First-principles data

Crystal, Space group, Functional, "Electrons per atom (filled shells, Ag 4d)", "Band centre from the valence band top (filled shells, Ag 4d) [eV]", "Electrons per atom (filled shells, Cl 3p)", "Band centre from the valence band top (filled shells, Cl 3p) [eV]"
NaAgSr2Cl6, R3, r2SCAN+rVV10, 9.9, -1.32, 5.8, -2.28